Simulation summary

Compound	Symmetry	Functional	Result
MnLi2F6	P4_2/mnm	DFT (PBEsol)	largest spin moment on one atom 2.378 μB; energy relative to the P-3m1 structure -30.67 meV/atom
ZnCoTe2	P-4m2	DFT (PBEsol)	largest spin moment on one atom 1.604 μB